crystal  symmetry  method  result
Bi2Sb4O8Se  P-1  HSE  theoretical band gap 2.70 eV
LaAlTa2O8  P2/m  GGA-PBEsol  lowest optical phonon at the zone centre (negative if imaginary) 16.40 cm⁻¹; mean electronic relative permittivity 4.978; long-wavelength refractive index (mean over directions) 2.231